Compound & System & Theory & Remark & ¹⁷O QCC (C_Q) [MHz] \\
\hline
a-InGaZnO4 obtained at a quenching rate of 3 K ps⁻¹ & O atom (bonded to 2 In, 1 Ga and 1 Zn; 3.70 Å from the defect) at interstitial H (charge +1; as a hydroxyl; nearest metals Ga at 2.3 Å, In at 2.5 Å, In at 2.8 Å, In at 3.1 Å and Zn at 3.2 Å) & HSE06 on r2SCAN geometries & such values missed their lab check; a learned potential made the glass & -3.86 \\